Calculations on Ni8Ga2B (nickel gallium boride) (space group #71) with r2SCAN yield a plasma energy ħω_p of 3.26 eV, a Fermi-surface rms average of vF of 2.80 ×10⁵ m/s, a ρ0λ product of 14.3 ×10⁻¹⁶ Ω m², an ωp,min of 2.78 eV, a max. plasma freq. of 3.97 eV and a ρλ product along the best axis of 9.52 ×10⁻¹⁶ Ω m². Calculations on V6W5Al intermetallic (space group #71) with r2SCAN yield a plasma energy ħω_p of 4.06 eV, a Fermi-surface rms average of vF of 3.61 ×10⁵ m/s, a ρ0λ product of 11.6 ×10⁻¹⁶ Ω m², an ωp,min of 3.70 eV, a max. plasma freq. of 4.36 eV and a ρλ product along the best axis of 9.63 ×10⁻¹⁶ Ω m².